Q: What does r2SCAN with spin–orbit coupling give for HgRa2O2I2 in C2/m?
A: The r2SCAN gap with the coupling is 3.36 eV.

Q: What does r2SCAN with spin–orbit coupling give for Sn2Sr4Se9 in Pbam?
A: The r2SCAN gap with the coupling is 1.07 eV.

Task: estimate the r2SCAN with spin–orbit coupling result for C15H12ClN3O4 in Cc.
Answer: r2SCAN gap with the coupling 2.06 eV

Task: estimate the r2SCAN with spin–orbit coupling result for C31H41ClCuN5O in P1.
Answer: r2SCAN gap with the coupling 1.81 eV

Task: estimate the r2SCAN with spin–orbit coupling result for Pb3CaBr8 in R-3m.
Answer: r2SCAN gap with the coupling 2.74 eV

Task: estimate the r2SCAN with spin–orbit coupling result for ZnCl2·3H2O in P-1.
Answer: r2SCAN gap with the coupling 5.03 eV

Task: estimate the r2SCAN with spin–orbit coupling result for AlRbF4 in Pmmn.
Answer: r2SCAN gap with the coupling 8.24 eV

Task: estimate the r2SCAN with spin–orbit coupling result for Li3PS4 in Pmn2_1.
Answer: r2SCAN gap with the coupling 3.17 eV

Task: estimate the r2SCAN with spin–orbit coupling result for Ag2TeSeS2 in Cc.
Answer: r2SCAN gap with the coupling 1.21 eV

Task: estimate the r2SCAN with spin–orbit coupling result for WK6P4 in P6_3mc.
Answer: r2SCAN gap with the coupling 1.24 eV

Task: estimate the r2SCAN with spin–orbit coupling result for Cs2ThS4H2 in P-1.
Answer: r2SCAN gap with the coupling 3.02 eV

Q: What does r2SCAN with spin–orbit coupling give for OsAcLiH6 in P-6m2?
A: The r2SCAN gap with the coupling is 0.00 eV.